ωB97M-V//ωB97X-D3(BJ) run on gas-phase dissociative ionization e⁻ + ReO(OMe) → ReO + OCH3⁺ (rearranged) + 2 e⁻ (remark: not checked against measurements; a ground state's spin is unsure; lacks the spin-orbit correction) finished: Eth (thermochemical, 0 K) = 11.80 eV